Computed values

Crystal	Symmetry	System	Functional	Remark	E_vac − E_VBM [eV]
Ga3Al2Sb5	Imm2	(100) surface, 8.7 Å film	GGA-PBE	-	4.5
Cd2SSe	P3m1	(11-20) surface, 8.4 Å film	rVV10	-	6.0
β-Ga2O3	C2/m	(100) surface, 11.9 Å film	GGA-PBE	-	7.1
trigonal Zn₂SeS(112̄0) slab	P3m1, #156	film 5.8 angstroms in thickness	PBE0+D3(BJ)-ATM	-	7.0
rhombohedral In₂SeS	R3m, #160	nanosheet, 1-layer	BLYP+D3	doubtful	5.8
KCu3S2	C2/m	(100) surface, 13.2 Å film	GGA-PBEsol	-	3.4
gallium telluride	-	nanosheet	HSE	-	5.6
rhombohedral HgZnSe₂(112̄0) slab	R3m, #160	film 6.3 angstroms in thickness	GGA-PBE	-	5.6
BiSb3Se2Te4	Cm	(010) surface, 4.2 Å film	GGA-PBE	-	5.1
monoclinic Mg₂ZnSi₃N₆(010) slab	Cm, #8	film 13.8 angstroms in thickness	r²SCAN	-	4.6
rhombohedral PbSnSTe(112̄0) slab	R3m, #160	film 8.6 angstroms in thickness	HSE	-	4.8
trigonal MgZnSSe(112̄0) slab	P3m1, #156	film 8.1 angstroms in thickness	r²SCAN	-	6.4
orthorhombic Mg₂CdZnO₄(010) slab	Amm2, #38	film 16.0 angstroms in thickness	r²SCAN	-	5.8
Janus SnSSe	P3m1	sheet, 2 layers	r²SCAN	doubtful	6.6
tetragonal Zn₅S₄Te(100) slab	I4̄m2, #119	film 3.9 angstroms in thickness	GGA-PBEsol	-	5.0
RbYS2	R-3m	(11-20) surface, 4.1 Å film	GGA-PBE	-	5.2
orthorhombic BeCd₂SSe₂(010) slab	Imm2, #44	film 6.1 angstroms in thickness	GGA-PBE	-	5.2
Bi₂Sb₂SeTe₂S₃	-	silicon on the antimony site (Si_Sb) (3-fold site) in a sheet, Si doping level: 25%	r²SCAN	-	5.3
tetragonal silicon disulfide(110) slab	I4̄2d, #122	film 6.0 angstroms in thickness	HSE06@PBE	-	7.5
Al2PAs	P3m1	(11-20) surface, 11.9 Å film	PBE+D2	-	5.5
monoclinic Hf₂ZrS₂Se₄	Cm, #8	nanosheet, 1-layer	optB88-vdW	-	6.1
rhombohedral Mg₂SSe(112̄0) slab	R3̄m, #166	film 5.6 angstroms in thickness	GGA-PBEsol	-	4.6
Y2Sc3AlN6	C2/m	(010) surface, 9.7 Å film	B3LYP	-	3.4
chalcopyrite silver indium sulfide(110) slab	-	film 6.2 angstroms in thickness	HSE06@PBE	-	6.6